amorphous Al2O3 surface with an OH density of 7.2 nm⁻², reaction Mo(cht)(CO)3 → Mo(cht)(CO)2* + CO (Mo(cht)(CO)3 = tricarbonyl(cycloheptatriene)molybdenum) at a full inhibitor layer of aniline (bound by aniline + OH* → C6H6N* + H2O; 4.5 per nm²), lateral cell area 1.11 nm², under 10 Pa of gas by transition-state theory on HSE06-D3(BJ)//r2SCAN+rVV10 (remark: not checked against measurements; a structure isn't fully relaxed; from a constrained structure, not a true saddle; one patch of a glass that a learned potential made; other bonds change too; the slab has a lower form; with estimated vibrations) → lg(k/s⁻¹) for the reaction starting from the adsorbed state, 250 °C -70.2
F-terminated amorphous SiO2 (4.1 F nm⁻²), reaction HfCl4 → HfCl3* + Cl* (opening one of the surface's Si-O bonds), lateral cell area 1.45 nm², under 10 Pa of gas by transition-state theory on HSE06-D3(BJ)//r2SCAN+rVV10 (remark: r2SCAN+rVV10 missed its lab check on sticking probabilities; one patch of a glass that a learned potential made; the slab has a lower form; with estimated vibrations) → lg(k/s⁻¹) for the reaction starting from the adsorbed state, 250 °C 0.0
amorphous MoO3 with 4.1 OH per nm² (a model of molybdenum's native oxide), reaction MoO2Br2 → MoO2Br* + Br*, 1.46 nm² cell, gas at 10 Pa by transition-state theory on HSE06-D3(BJ)//r2SCAN+rVV10 (remark: r2SCAN+rVV10 missed its lab check on sticking probabilities; from a constrained structure, not a true saddle; one patch of a glass that a learned potential made; with estimated vibrations) → lg(k/s⁻¹) for the reaction starting from the adsorbed state, 250 °C 7.2
clean (0001) facet of Ru, reaction [C2H5S]* + HfCp(NMe2)3 → NMe2* + [C2H5S]Hf(C5H5)(NMe2)2 (HfCp(NMe2)3 = (cyclopentadienyl)tris(dimethylamido)hafnium) at a full inhibitor layer of diethyl sulfide (bound by Et2S → C2H5S* + C2H5*; 2.5 per nm²), lateral cell area 1.57 nm², under 10 Pa of gas by transition-state theory on optB88-vdW//r2SCAN+rVV10 (remark: not checked against measurements; with estimated vibrations) → lg(k/s⁻¹) for the reaction starting from the adsorbed state, 250 °C -18.7
Si3N4 (amorphous, 4.3 F and 4.3 NH per nm² of surface), reaction F* + HfCl4 → Cl* + HfFCl3, lateral cell area 1.16 nm², under 10 Pa of gas by transition-state theory on HSE06-D3(BJ)//r2SCAN+rVV10 (remark: r2SCAN+rVV10 missed its lab check on sticking probabilities; its edge-sharing tetrahedra may be unusually reactive; one patch of a glass that a learned potential made; the slab has a lower form) → lg(k/s⁻¹) for the reaction starting from the adsorbed state, 250 °C 1.2
clean (110) facet of Mo, reaction Mo(PhEt)2 → C16H19Mo* + H* (by C-H scission; Mo(PhEt)2 = bis(ethylbenzene)molybdenum) at a full inhibitor layer of butylphosphonic acid (bound by BuPO3H2 → PC4H10O3* + ½ H2; 5.9 per nm²), lateral cell area 1.54 nm², under 10 Pa of gas by transition-state theory on optB88-vdW//r2SCAN+rVV10 (remark: not checked against measurements; from a constrained structure, not a true saddle; the inhibitors move aside, over an unknown barrier; with estimated vibrations) → lg(k/s⁻¹) for the reaction starting from the adsorbed state, 250 °C -94.0
amorphous HfO2 surface with an OH density of 6.7 nm⁻², reaction SiPh(OMe)3 → SiPh(OMe)2* + OMe* (SiPh(OMe)3 = trimethoxy(phenyl)silane), lateral cell area 1.19 nm², under 10 Pa of gas by transition-state theory on ωB97M-V//r2SCAN+rVV10 (remark: r2SCAN+rVV10 missed its lab check on sticking probabilities; a lower path may exist; a proton moves first, over the path's highest saddle; includes a surface proton's move; one patch of a glass that a learned potential made; other bonds change too) → lg(k/s⁻¹) for the reaction starting from the adsorbed state, 250 °C 12.5
clean (110) facet of W, reaction HfCp(NMe2)3 → Hf(C5H5)(NMe2)2* + NMe2* (HfCp(NMe2)3 = (cyclopentadienyl)tris(dimethylamido)hafnium) at a full inhibitor layer of HCOOH (bound by HCOOH → CHO2* + ½ H2; 7.4 per nm²), lateral cell area 1.48 nm², under 10 Pa of gas by transition-state theory on optB88-vdW//r2SCAN+rVV10 (remark: not checked against measurements; from a constrained structure, not a true saddle; the inhibitors move aside, over an unknown barrier; with estimated vibrations) → lg(k/s⁻¹) for the reaction starting from the adsorbed state, 250 °C -34.2
bare Cu(111), reaction Hf(NMe2)4 → Hf(NMe2)3* + NMe2* (Hf(NMe2)4 = tetrakis(dimethylamido)hafnium) at a full inhibitor layer of diethyl sulfide (bound by Et2S → C4H9S* + ½ H2; 2.7 per nm²), less one molecule per cell,, 1.48 nm² cell, gas at 10 Pa by transition-state theory on rev-vdW-DF2//r2SCAN+rVV10 (remark: not checked against measurements; an unconfirmed saddle; the inhibitors move aside, over an unknown barrier; with estimated vibrations) → lg(k/s⁻¹) for the reaction starting from the adsorbed state, 250 °C -1.6